First-principles data

Q: What does DFT (PBEsol) give for PbB2GeO6 [R-3] (+3% biaxial strain in the (0001) plane, other dimensions held)?
A: The strain-induced change in total energy is 22.04 meV atom⁻¹ and the average in-plane stress (σxx + σyy)/2 (tensile > 0) is 10.49 GPa.

Q: What does GFN1-xTB (tight binding) give for CoPtNi2Si4 [Pm] (biaxial ε∥ = +2%, (001) plane) (remark: doubtful: it relaxed to a cell whose proportions differ from the given one's by over 8%)?
A: The strain-induced change in total energy is 5.812 meV atom⁻¹ and the average in-plane stress (σxx + σyy)/2 (tensile > 0) is 3.077 GPa.

Task: estimate the DFT (PBE) result for FePtPdNi [Pmmm] (biaxial ε∥ = -3.6%, (001) plane) (remark: doubtful).
Answer: strain-induced change in total energy 33.09 meV atom⁻¹

Task: estimate the PBE+D3(BJ) result for W2SSe3 [C2/m] (+3% (100) biaxial strain, out-of-plane dimension fixed).
Answer: strain-induced change in total energy 24.98 meV atom⁻¹ and average in-plane stress (σxx + σyy)/2 (tensile > 0) 6.732 GPa